Compound & Space group & Case & Functional & Remark & Result \\
\hline
rhombohedral SrNiGe2 & R-3m, no. 166 & Va_Sr⁰, 32-atom cell & GGA-PBEsol & - & average DOS within approximately ±0.4 eV of the Fermi level 0.433 states/eV per atom \\
trigonal BaZrNb2O8 & P-3m1, no. 164 & (11-20) facet, 8.8 Å film & r²SCAN & - & computed band gap 0.00 eV \\
monoclinic MgTi5N6 & C2/m, no. 12 & Zr_Ti (site 3 of 3), 1 in 15 & r²SCAN+SOC & doubtful: it includes the strain energy of another functional's geometry & substitution energy E_sub 0.49 eV \\
trigonal Zr6FeSb2 & P31m, no. 157 & Hf_Zr (14-fold site), 1 in 18 & r²SCAN & - & average DOS within approximately ±0.4 eV of the Fermi level 0.906 states/eV per atom \\
orthorhombic Ba2Cu2CoO2SeS & Cmmm, no. 65 & - & r²SCAN & doubtful: the cell isn't fully relaxed & average volume per atom 17.8 Å³/atom \\
Mg4CuZn & - & film, in (100) orientation,, about 13 Å thick, with In for the outermost Mg & PBEsol+D3(BJ) & - & average DOS within approximately ±0.2 eV of the Fermi level 0.393 states/eV per atom \\
monoclinic Cs2TaF2Br4 & C2/m, no. 12 & - & r²SCAN+rVV10+SOC & - & average DOS within approximately ±0.2 eV of the Fermi level 0.503 states/eV per atom \\
trigonal HfZrCS & P-3m1, no. 164 & Va_Hf⁰, 32-atom cell & GGA-PBEsol & - & average DOS within approximately ±0.4 eV of the Fermi level 0.256 states/eV per atom \\
monoclinic Ga6NPAs4 & Cm, no. 8 & Va_Ga⁰ (site 4 of 6), 36-atom cell, from the pure elements & r²SCAN & - & defect formation energy 3.63 eV \\
monoclinic Sr2Zr3O8 & C2/m, no. 12 & (1 1 0) facet, 11.2 Å film & r²SCAN+D3(BJ) & - & electron affinity 1.49 eV \\
monoclinic ordered Y3Ta0.5Nb0.5O7 & C2/m, no. 12 & Va_O⁰ (site 4 of 5), 44-atom cell & GGA-PBEsol & doubtful: two programs disagree under PBEsol & net spin magnetisation per cell 2 μ_B \\
hexagonal Ni6Ge2Si & P-62m, no. 189 & (10-10) facet, 5.6 Å film & HSE06 & - & work function φ 4.78 eV \\